Calculated properties

We ran PBEsol with the coupling to phonons on Rh$_4$Cd$_3$Sn [Im$\bar{3}$m] and found that its Sommerfeld constant γ is 8.48 mJ/(mol K²).